Calculated properties

compound; case; functional; remark; result
Pd_2 on unpassivated Si(100) p(2×2) (buckled-dimer reconstruction); lowest in energy among the heaped or upright isomers; r2SCAN+rVV10; an atom lies within the surface; "shortest Pd-Pd distance in the cluster 2.66 Å; closest contact with a surface Si atom 2.38 Å; qB(cluster) -0.79 e; net Hirshfeld spin moment of the cluster 0.0 Bohr magnetons; cluster adhesion energy referenced to the unrelaxed gas-phase cluster in its supported shape (positive means bound) 6.52 eV"
4-atom palladium cluster adsorbed on θ-TaN(0001) whose next N sites are all filled by NH; energetically preferred flat adsorption geometry; DFT-PBEsol; "a lower flat form between the capping groups may have been missed; an idealized termination"; "shortest Pd-Pd distance in the cluster 2.52 Å; closest contact with a surface H atom 1.92 Å; qB(cluster) -0.37 e; net Hirshfeld spin moment of the cluster 1.0 Bohr magnetons; cluster adhesion energy referenced to the unrelaxed gas-phase cluster in its supported shape (positive means bound) 1.42 eV"
Pd ad-cluster of 5 atoms on Pt(111); energetically preferred flat adsorption geometry; r2SCAN+rVV10; the program warned about an electronic state; "shortest Pd-Pd distance in the cluster 2.69 Å; closest contact with a surface Pt atom 2.61 Å; qB(cluster) 0.30 e; net Hirshfeld spin moment of the cluster 0.0 Bohr magnetons; cluster adhesion energy referenced to the unrelaxed gas-phase cluster in its supported shape (positive means bound) 12.04 eV"
a 6-atom Pd cluster on TiN(111), with a full layer of O in the places of the next N; lowest heaped or upright form; r2SCAN+rVV10; an idealized termination; "shortest Pd-Pd distance in the cluster 2.51 Å; closest contact with a surface O atom 2.12 Å; qB(cluster) 0.92 e; net Hirshfeld spin moment of the cluster 2.5 Bohr magnetons; cluster adhesion energy referenced to the unrelaxed gas-phase cluster in its supported shape (positive means bound) 3.68 eV"